Simulation summary

Task: estimate the DFT-LDA result for IrGe in Pnma (under +3.6% shear between [100] and [001]).
Answer: N(E) within ~0.2 eV of E_F 0.539 states/eV per atom